Calculated properties

| Compound | Symmetry | System | Method | Remark | Substitution energy E_sub [eV] |
|---|---|---|---|---|---|
| In4Ga3AlSb8 | Cm | substitutional Cd on the Ga site (site 2 of 3), substituted fraction x = 1/6 | DFT (LDA) | doubtful: it includes the strain energy of another functional's geometry | 0.48 |
| LiNbO3-type zinc metastannate | R3c | substitutional Ag on the Sn site, substituted fraction x = 1/8 | DFT (LDA) | doubtful: it includes the strain energy of another functional's geometry | 6.72 |
| purple plague (AuAl2) | Fm-3m | substitutional Re on the Au site, substituted fraction x = 1/16 | BEEF-vdW | doubtful: it includes the strain energy of another functional's geometry | 1.44 |
| Ga3AlAs2Sb2 | C2 | substitutional Sn on the Ga site (site 2 of 2), substituted fraction x = 1/12 | PET-OMat-S+D3(BJ) (machine-learned potential) | - | 0.68 |